barium palladium bismuth arsenide Ba2Pd4BiAs3 (P-4m2, tetragonal) | r2SCAN | intraband plasma frequency: 3.51 eV | RMS Fermi velocity: 4.38 ×10⁵ m/s | λ × ρ_0: 19.7 ×10⁻¹⁶ Ω m² | ω_p,min: 1.70 eV | largest intraband plasma frequency: 4.13 eV | ρ_0λ along the best axis: 14.5 ×10⁻¹⁶ Ω m²
intermetallic Fe15Pd (Pm-3m, cubic) | r2SCAN | Pd local moment: 0.51 Bohr magnetons
Hf2TiNi2Pd2As4 (Pm, monoclinic) | r2SCAN | d_NN(Ni–As): 2.34 Å | d_NN(Pd–As): 2.47 Å | d_NN(Hf–As): 2.58 Å | d_NN(Ti–As): 2.64 Å
Ba4Bi3MgO12 (Im-3m) | r2SCAN | compression modulus: 118 GPa